Computed values

HSE06 on r2SCAN geometries predicts that a Ga atom (bonded to 5 O; to 4 O without the defect; 2.41 Å from the defect) at interstitial H (charge +1; as a hydroxyl; nearest metals Ga at 2.4 Å, In at 2.6 Å, Ga at 2.8 Å, Ga at 2.9 Å and Zn at 3.0 Å) in non-crystalline InGaZnO4 (remark: such values missed their lab check; a learned potential made the glass; includes a lasting rearrangement of the glass) has a gallium-71 quadrupolar coupling C_Q of 23.2 MHz.